Simulation summary

Formula; Symmetry; Theory; Remark; Formation energy [eV/atom]
Cs2CaMgBi2; P-4m2, tetragonal; PET-MAD-S 1.6 (machine-learned potential); -; -0.78
Cu2Al2S2TeSe; P1; PET-OMAD-S (machine-learned potential); -; -0.61
Pb2HfOS3; Immm; DFT (r2SCAN); -; -1.45
Cd4ZnSeTe4; I-4m2, tetragonal; SOGGA; -; -0.36
CsKAgSb; Ama2, orthorhombic; LAK; -; -0.48
Sr2CN2Cl2; C2/m; DFT (r2SCAN); -; -1.85
Ta2MoZn; P4/mmm, tetragonal; PET-MAD-S 1.6 (machine-learned potential); -; -0.11
TiGa2Al; I4/mmm, tetragonal; TM; -; -0.45
BaCuSn3; I4mm; AM05; -; -0.43
Zr4MgSn; I422; DFT (PBEsol); -; -0.15
SrCuF4; I4/mcm, tetragonal; DFT (LDA); doubtful: it includes the strain energy of another functional's geometry; -2.93
SrMg2P2; P-3m1; AM05; -; -0.96
RbCaSbCl6; P312, trigonal; DFT (LDA); doubtful: it relaxed to a cell whose proportions differ from the given one's by over 8%; -1.90
Nb4ZnGaC2; P-6m2, hexagonal; hybrid DFT (HSE06); -; -0.59
Pb3MgGeTe5; R3m; PET-OMat-S (machine-learned potential); -; -0.41
Zr4CuPd3Al4; P2/m, monoclinic; hybrid DFT (HSE06); -; -0.74